First-principles data

According to r2SCAN meta-GGA, Mn replacing Co at the Σ5 (310) symmetric tilt boundary about [001] in fluorite-structured CoSi2 (preferred segregation site, areal solute density 1/0.89 nm⁻²) has a shortest Mn-Si distance from the solute of 2.38 Å, a shortest Mn-Co distance from the solute of 2.52 Å, a Bader charge of the Mn solute of 0.58 e, a Hirshfeld magnetic moment of the Mn solute of 3.06 μB and a Voronoi volume of the Mn solute of 13.7 Å³.
At the G0W0@ωB97X-D3(BJ)//ωB97X-D3(BJ) level, gaseous pyrazine shows a binding energy of occupied level 1 (counted from the highest, with levels of like energy grouped) of 9.9 eV, a binding energy of occupied level 2 (counted from the highest, with levels of like energy grouped) of 10.1 eV, a binding energy of occupied level 3 (counted from the highest, with levels of like energy grouped) of 11.7 eV, a binding energy of occupied level 4 (counted from the highest, with levels of like energy grouped) of 11.8 eV, a binding energy of occupied level 5 (counted from the highest, with levels of like energy grouped) of 14.0 eV and a binding energy of occupied level 6 (counted from the highest, with levels of like energy grouped) of 14.6 eV.
At the PBEsol ΔSCF on r2SCAN+rVV10 geometries level, a surface Si atom (bonded to 4 Ni and Si, and to Si of the adsorbate; 0.2 Å above the adsorbate-free surface's top heavy atom; one of 2 alike) beside intact adsorbed SiF2 on bare (010) surface of NiSi (space group Pnma, b < a and b < c) (surface coverage 0.89 nm⁻²) (remark: its lab check passed, but had no case like this; the thin slab distorts; the surface is metastable, as it has a lower form; at best metastable, as a reacted form is lower) shows a core-level Si 2p3/2 binding energy (from the Fermi level, calibrated to one measured line) of 99.26 eV and a core-level Si 2p3/2 binding-energy shift (relative to the substrate's own line) of -0.50 eV.
At the r2SCAN+rVV10 level, a single F adatom on Pt(100) shows a distance to the nearest Pt atom (at its lowest site) of 2.11 Å, a height above the clean surface's outermost atom (at its lowest site) of 1.54 Å, a Bader charge (at its lowest site) of -0.59 e and a magnitude of its Hirshfeld spin moment (at its lowest site) of 0.00 μB.
According to DD-RSH-CAM, Ba on Hf's site in monoclinic HfO2 [P21/c] has a transition level above valence band (+3/+2) of 1.37 eV, a transition level below conduction band (+3/+2) of 5.47 eV, a transition level above valence band (+2/0) of 1.65 eV and a transition level below conduction band (+2/0) of 5.19 eV.
At the DLPNO-CCSD(T)/CBS//B3LYP-D4 plus ωB97M-V/SMD solvation level, the reaction HF + Si(OH)3(SiH2PH2) → SiF(OH)3 + SiH3(PH2) in aqueous solution (solutes in molecular (undissociated) form, 1 M in pure water, implicit solvation only) (remark: checked against only a few measurements; the continuum hydrates HF too weakly) shows a Gibbs energy of reaction at 25 °C of -158.7 kJ/mol.
At the r2SCAN ΔSCF on r2SCAN+rVV10 geometries level, a Br atom (bonded to 2 Zr of the surface) of reacted SiBr4 (split into Br3Si (on O and Zr) and Br (on Zr)) on clean m-ZrO2(-111) (surface coverage 0.75 nm⁻²) (remark: not checked against measurements; other products may be lower) shows a core-level Br 3d5/2 binding-energy shift (relative to Br bonded to Si in gaseous SiBr4) of -3.15 eV, an initial-state part of the Br 3d5/2 shift (relative to Br bonded to Si in gaseous SiBr4) of -1.70 eV and a final-state (screening) part of the Br 3d5/2 shift (relative to Br bonded to Si in gaseous SiBr4) of -1.45 eV.
According to r2SCAN+rVV10, the ligand transfer F* + Si(CH3)4 → CH3* + SiF(CH3)3, which hands CH3 to a top Hf atom (originally bonded to 6 F) on amorphous HfOF2 (1.39 nm² cell) (remark: this method missed its lab check on barriers; a higher saddle may lie on the way; one site of one small amorphous model; the barrier may be largely the molecule's release from another site) has an activation barrier (from the adsorbed state) of 2.04 eV, a transition-state energy (relative to the separated reactants) of 1.21 eV, a reverse barrier (from the adsorbed products) of 1.25 eV and an overall barrier (largest rise from any state to a later one, desorption included) of 2.04 eV.
According to binary-encounter-Bethe (BEB) theory on G0W0 levels//ωB97X-D3(BJ), gaseous MoO2Cl2(OMe2) (name: dichloro(dimethyl ether)dioxomolybdenum) (remark: not checked against measurements) has a total electron-impact ionization cross section at 100 eV of 21.2 Å², a total electron-impact ionization cross section at 200 eV of 17.4 Å², a total electron-impact ionization cross section at 500 eV of 10.4 Å² and a total electron-impact ionization cross section at 1000 eV of 6.38 Å².
At the LAK on r2SCAN geometries level, a Ga atom (bonded to 4 O; 3.46 Å from the defect) at an O vacancy (charge 0; the missing O was bonded to 1 Ga and 2 Zn; nearest metals Ga at 1.5 Å, Zn at 1.5 Å, Zn at 1.9 Å, Ga at 3.0 Å and Zn at 3.3 Å) in amorphous Ga-Zn-O with Ga:Zn = 1:2 (remark: such values missed their lab check; a learned potential made the glass) shows a quadrupole coupling C_Q of ⁷¹Ga of -7.2 MHz.
At the LAK on r2SCAN geometries level, an O atom (bonded to 2 In, 1 Ga and 1 Zn; 3.65 Å from the defect) at an O vacancy holding two H (charge +2; as one H on metal and a hydroxyl; the missing O was bonded to 3 In and 1 Zn; nearest metals In at 2.1 Å, In at 2.2 Å, Zn at 2.7 Å, In at 2.7 Å and Zn at 2.9 Å) in non-crystalline In–Ga–Zn oxide with [In]:[Ga]:[Zn] = 3:1:1 (remark: such values missed their lab check; a learned potential made the glass) shows a quadrupole coupling C_Q of ¹⁷O of 3.88 MHz.
At the DFT (PBEsol) level, non-polar orthorhombic HfO2 (space group Pbcn) co-doped with 6.25 cat.% La and 6.25 cat.% Nb (film constrained in plane to the (001) net of the polar phase, biaxially strained by -2%, own lowest-energy orientation, alloy modeled by one Hf28La2Nb2O64 SQS) (remark: not checked against measurements) shows an energy relative to the polar Pca21 film of 13.7 meV per formula unit.